DFT results

TlCuTeS3 [P213] was studied in r2SCAN+rVV10, where its volume equals 28.4 Å³ per atom.

rhombohedral YbFe$_{3}$NiSb$_{12}$ [R$\bar{3}$] was studied in r2SCAN, where its volume equals 22.3 Å³ per atom.

orthorhombic GeAsP [Pbam] was studied in HSE06, where its volume equals 24.2 Å³ per atom.

Within PBEsol, orthorhombic Y$_{4}$BS$_{3}$ [Cmmm] is found to have a volume of 20.1 Å³ per atom.

monoclinic LiMg$_{3}$B$_{8}$C$_{8}$ [P2] was studied in r2SCAN, where its volume equals 9.4 Å³ per atom.

orthorhombic Sr$_{2}$AgSc$_{2}$Ge$_{2}$VO$_{12}$ [Ibca] was studied in r2SCAN, where its volume equals 13.1 Å³ per atom.

Within r2SCAN, PbPtO2 [Cmcm] is found to have a volume of 18.8 Å³ per atom.

monoclinic Na$_{7}$Au$_{9}$S$_{8}$ [C2] was studied in PBEsol, where its volume equals 22.4 Å³ per atom.